Calculated properties

Si0.5Ge0.5(100)-(2×1), with one H on each dimer atom, then modified (added O: 0.8 per nm²), recoil ejection of SiH from the surface, kick along the outward normal to the group SiH as a whole, which has 1 Si-Si, 1 Si-Ge and 1 Si-O bonds to the surface and whose Si lies 1.38 Å below the highest atom, 1.22 nm² cell at 0 K by r2SCAN (remark: Bader's method divides the host's own bonds unreliably) -> initial Bader charge of the Si recoil atom 1.55 e, avg. Bader charge (bonded Ge neighbors, pre-kick) 0.07 e, avg. Bader charge (bonded Si neighbors, pre-kick) 0.10 e
silicon (100)-(2×1) whose dimers each carry one OH and one hydrogen, with all OH on one side of the row, recoil ejection of SiH from the surface, kick along the outward normal to the group SiH as a whole, which has 3 Si-Si bonds to the surface and whose Si lies 2.04 Å below the highest atom, 1.18 nm² cell at 0 K by r2SCAN (remark: Bader's method divides the host's own bonds unreliably) -> initial Bader charge of the Si recoil atom 0.57 e, avg. Bader charge (bonded Si neighbors, pre-kick) 0.28 e